NaF2H (space group P63/mmc); HISS; theoretical band gap: 10.36 eV
tetragonal YSnSb2 (space group No. 123); HSE06; theoretical band gap: 0.00 eV
monoclinic Ba3Sr3As2PBr3 (space group No. 8); HSE06; theoretical band gap: 2.04 eV
hexagonal LuAuO2 (space group No. 194), in the unit cell of ScAuO2; r2SCAN+rVV10; theoretical band gap: 2.42 eV